Computed values

Within HSE06 on r2SCAN geometries, a Zn atom (with a share of the trapped electrons; neighbours O at 1.94, 1.97 and 2.01 Å; nearest metal In at 2.50 Å; 3.86 Å from the defect) at interstitial H (charge -1; as a hydroxyl; nearest metals Zn at 2.5 Å, Zn at 2.6 Å, Zn at 2.6 Å, Zn at 2.7 Å and In at 2.7 Å) in amorphous oxide of In and Zn in the atomic ratio 1:5 (remark: such values missed their lab check; a learned potential made the glass; it may ionize in a larger cell; metals trap two of the electrons, and in HSE06 such forms are almost never as stable as charge +1; includes a lasting rearrangement of the glass; the sign means little, as η is near 1) is found to have a QCC C_Q for Zn-67 of 12.8 MHz and a quadrupolar asymmetry of 0.98. A nearest-neighbor Y_Hf–Cu_i pair in m-hafnium oxide (charge -1, spin 1/2, about C1 symmetry, nucleus: Cu with 3 O at 1.94 to 2.19 Å and 4 Hf at 2.57 to 2.75 Å, part of the defect and with the most spin) was studied in HSE06 hybrid DFT (remark: transition-metal guests' couplings missed their lab check; this charge is never the stable one), where its principal value of A(⁶³Cu) closest to zero equals 1961 MHz, its intermediate-magnitude principal value of the ⁶³Cu hyperfine tensor equals 2012 MHz, its ⁶³Cu hyperfine A-tensor eigenvalue with the largest absolute value equals 2108 MHz and its ⁶³Cu Fermi contact term due to core polarisation equals 7.00 MHz. Within r2SCAN+rVV10//rev-vdW-DF2, Al(CH3CH(CH2)CH3)F2 adsorbed on Al-terminated D023-ZrAl3(110) (remark: the same calculation in rev-vdW-DF2 missed its lab check) is found to have an E_ad (negative = bound) of -2.41 eV and an E_f (vs. Al(s), CH4(g), HF(g), H2(g)) of -2.25 eV. A nearest-neighbor Hf_Al–N_i pair in w-aluminum nitride (charge 0, Cs symmetry, atom: the defect's N, with 1 N, 2 Al and 1 Hf as neighbours) was studied in r2SCAN meta-GGA, where its ω_E (stiffest axis, all other atoms clamped) equals 918 cm-1, its middle principal Einstein frequency of the atom with the rest of the lattice held fixed equals 558 cm-1 and its lowest principal Einstein frequency of the atom with the rest of the lattice held fixed equals 517 cm-1. the reaction CH2CHCH2* → CH2CHCH* + H* on Si-terminated MnP-type RhSi(011) (axes b < a < c) precovered with 6.3 Cl per nm² (1.58 nm² cell) was studied in rev-vdW-DF2 (remark: this method missed its lab check on clean surfaces' barriers; the barrier may be too low, as DFT didn't follow the whole path), where its energy barrier for the surface reaction from the adsorbed initial state equals 1.00 eV, its reverse barrier referenced to the products adsorbed separately equals 1.18 eV and its change in apparent activation energy relative to the clean surface, both measured from the gas phase equals 0.70 eV. Within r2SCAN+rVV10, a 6-atom Pd cluster on the bare ZrN(100) surface (lowest total energy among the structures sampled, no cluster-surface reaction) (remark: this method missed its lab check; this method wrongly makes the bulk metal magnetic) is found to have an E/atom above the bulk metal of 0.46 eV. Within r2SCAN + one-dimensional multiphonon theory with HSE06 coupling, substitutional vanadium on the titanium site in rutile titanium dioxide (spin state with total moment 0 μB for defect charge +1 and 1 μB for defect charge 0) (remark: depends on the cell's size; from an extrapolated curve; other routes probably dominate; such values missed their lab check badly, and real capture can be far faster) is found to have an electron-capture cross section of the +1 charge state at 300 K, direct multiphonon process of 3.1e-16 cm². A nearest-neighbor La_Zr–W_Hf pair in ordered Hf0.5Zr0.5O2 [#7] (polar orthorhombic phase, Hf and Zr in alternate (001) planes, charge 0, spin 1/2, about C1 symmetry, nucleus: Zr with 7 O at 2.03 to 2.26 Å, 3.48 Å from the atom with the most spin) was studied in HSE06 hybrid DFT, where its Voronoi atomic spin population ρ equals 0.003 electrons, its PAW-sphere s spin population of the atom equals 0.002 electrons and its N_d↑ − N_d↓ in the atom's PAW sphere equals 0.002 electrons. Within RPBE on r2SCAN geometries, Ni migration by the vacancy mechanism in IrSi [Pnma] (on Ir's site, paired with a vacancy of Ir, axes b < a < c) (remark: not checked against measurements) is found to have an E_b(solute–vacancy), with E_b > 0 for attraction of 0.01 eV. Within HSE06 hybrid DFT, a nearest-neighbor Ta_Zr–Y_Zr pair in monoclinic zirconia [#14] (lowest formation energy configuration for each q) (remark: the supercell may bias an open shell's anisotropy; not checked against measurements) is found to have a linear strain dependence of the formation energy under in-plane biaxial tension on (001), defect charge -1, Fermi level pinned at the valence band edge of -105 meV/% and a strain coefficient of the formation energy for uniaxial stress along [100], tension positive, charge state q = -1, E_F = VBM of -60 meV/%. Within r2SCAN ΔSCF on r2SCAN+rVV10 geometries, a surface Ga atom (bonded to 3 N, and to N of the adsorbate; level with the adsorbate-free surface's top heavy atom) beside intact adsorbed SiH3(NiPr2) on clean (10-10) surface of GaN (1.01 nm⁻² coverage) (remark: its lab check passed, but had no case like this; at best metastable, as a reacted form is lower) is found to have a binding energy offset of the gallium 2p3/2 photoemission peak from the substrate's own peak of 0.41 eV, a Ga 2p3/2 BE shift from the substrate line (initial-state part only) of 0.39 eV and a final-state relaxation term in BE(Ga 2p3/2) − BE(substrate Ga 2p3/2) of 0.02 eV. an individual Al ad-atom on Al(111) whose topmost layer has one in four atoms replaced by Au was studied in DFT (PBEsol) (remark: the same calculation in r2SCAN+rVV10 missed its lab check on metal adatoms; the added element's arrangement is assumed), where its energy of adsorption from the free atom (negative for stable adsorption) equals -3.030 eV. A nearest-neighbor Ge_La–Ge_La pair in A-lanthanum oxide (lowest formation energy configuration for each q) was studied in DD-r2SCAN (remark: not checked against measurements), where its lowest principal value of the elastic dipole tensor for q = -2, E_F = E_VBM (positive = expansive) equals 1.1 eV, its intermediate principal component of the defect elastic dipole in charge state -2, Fermi energy at the valence-band maximum, positive for a defect that expands the host equals 8.0 eV and its highest principal component of the elastic dipole tensor, P_max (charge state -2, Fermi level at the valence band maximum, positive for expansion of the host) equals 14.3 eV. Within HSE06 at r2SCAN's lattice, a nearest-neighbor Al_Si–Ti_Hf pair in tetragonal HfSiO4 (hafnium silicate) [#141] (charge -1, Cs symmetry, local vibrational mode: the 2nd highest of 2, in a phonon gap) (remark: its lab check passed, but had no case like this) is found to have a harm. freq. of 770 cm-1. An In atom (bonded to 6 O; 3.95 Å from the defect) at an O vacancy (charge 0; the missing O was bonded to 4 In; nearest metals In at 1.9 Å, In at 2.1 Å, In at 2.3 Å, In at 2.8 Å and In at 3.9 Å) in amorphous In2O3 was studied in r2SCAN meta-GGA (remark: not checked against measurements; a learned potential made the glass; the structure isn't a minimum in HSE06; it may ionize in a larger cell; with the core hole its sign may differ), where its In 1s binding energy shift without final-state effects, relative to the In average in the defect-free film equals -0.45 eV and its initial-state In 1s core-level binding energy shift relative to the same atom in the defect-free structure equals 0.12 eV. A nearest-neighbor N_O–Si_Al pair in θ-alumina (charge +1, at a 3-fold site of O, C1 symmetry, atom: the defect's N, with 1 Si and 2 Al as neighbours) was studied in r2SCAN meta-GGA, where its ω_E (stiffest axis, all other atoms clamped) equals 809 cm-1, its middle principal Einstein frequency of the atom with the rest of the lattice held fixed equals 670 cm-1 and its lowest principal Einstein frequency of the atom with the rest of the lattice held fixed equals 423 cm-1. The ligand transfer F* + SiHCl(CH3)2 → Cl* + SiHF(CH3)2, which hands Cl to a top Ga atom (originally bonded to 5 F) on amorphous form of GaF3 (simulation cell with a 1.39 nm² cross-section parallel to the surface) was studied in rev-vdW-DF2//r2SCAN+rVV10 (remark: r2SCAN+rVV10 missed its lab check on barriers; a more strongly bound state lies off this path; one site of one small amorphous model), where its E_a,overall (largest rise from any state to a later one, incl. desorption) equals 0.43 eV. Within r2SCAN+rVV10, a top Sn atom (originally bonded to 6 F) carrying 2 acnac (the surface has 2 F fewer; acnac = 4-iminopent-2-en-2-olate) on SnF4(001) (1.65 nm² cell) is found to have a net Bader charge on the Sn atom of 2.56 e, a total net charge on the ligands (Bader) of -0.78 e, an outward displacement of the Sn atom of 2.45 angstrom, a shortest Sn–surface bond length of 2.17 angstrom and a residual coordination number of the Sn atom to the surface of 2. C_i in cubic WN (tungsten mononitride) [#221] (P_CH4 = P_H2 = 1 bar, solid solution only, compounds not considered) was studied in RPBE on rescaled r2SCAN geometries (remark: not checked against measurements; beyond the dilute limit, so only a formal value), where its log10 of the carbon solubility (atoms per host atom) at 800 °C equals -1.8. The band of the rock of CH3 bonded to Si (mixed with the motion of the slab's own bonds; the highest in wavenumber of 3 such; 4 modes per cell) at the reacting site before the step O-H* + HfCl4 → O-HfCl3* + HCl on α-cristobalite SiO2(101) with 2.4 OSiMe3 and 2.4 OH per nm² (1.6 nm² cell) was studied in r2SCAN+rVV10 (remark: one of several forms of this termination; less sure, as it couples to atoms that were held), where its participation of the named motion in the band equals 73 %. the gas-phase ligand exchange GaF3 + SnCl4 → GaClF2 + SnCl3F was studied in PW6B95-D3(BJ) on a saddle from the learned potential OrbMol-v2 (remark: not checked against measurements; DFT didn't confirm this saddle), where its relative electronic energy of the singlet TS for step 2 of 2 (separated reactants taken as zero) equals -72.7 kJ/mol. a single Rh adatom at an A step (with a square microfacet) of Au(111) was studied in transition-state theory on RPBE with r2SCAN+rVV10's prefactor (remark: the same calculation in r2SCAN+rVV10 missed its lab check on barriers; the adatom is metastable, as it's lower once it enters or rearranges the surface), where its step-edge diffusion hop rate per path along the lower side of the step at 25 °C equals 11 s⁻¹, its step-edge diffusion hop rate per path along the lower side of the step at 100 °C equals 2300 s⁻¹, its step-edge diffusion hop rate per path along the lower side of the step at 250 °C equals 1e+06 s⁻¹ and its step-edge diffusion hop rate per path along the lower side of the step at 400 °C equals 3e+07 s⁻¹. Within HSE06 on r2SCAN geometries, iridium interstitial in amorphous SiBCN with 8% hydrogen (electron chemical potential at midgap) (remark: not checked against measurements; the glass is a bond-switching model; no lower charge was tried; the guest binds to a flaw of the glass in some cells) is found to have an energetically favoured charge state of -1 e. a 5-atom Zn cluster on Rh(111) (unreacted with the surface) was studied in RPBE (remark: the same calculation in r2SCAN+rVV10 missed its lab check; a larger cell may hold a lower, longer shape), where its flat-lying to heaped or upright conversion energy equals 0.54 eV.